{"compound": "monoclinic Mg2TaN3", "space_group": "No. 12", "method": "GGA-PBEsol", "bulk modulus B [GPa]": 194}
{"compound": "tetragonal MgAg2SiSe4", "space_group": "No. 82", "method": "PET-OMat-S (machine-learned potential)", "bulk modulus B [GPa]": 48}